| crystal | symmetry | system | theory | remark | shortest F-Ru interatomic distance [Å] | shortest F-O interatomic distance [Å] |
|---|---|---|---|---|---|---|
| RuO2 | P42/mnm | interstitial F, another low site, F next to 1 Ru and 6 O, 1.47 Å from the nearest ideal O site | r2SCAN | run without spin, though r2SCAN would give the crystal moments | 1.91 | 2.11 |